Simulation summary

- In$_6$Te$_2$Se$_3$S (P3m1): rev-vdW-DF2 minimum optical phonon frequency ω$_{min}$ at the Γ point (imaginary modes negative) 16.87 cm^-1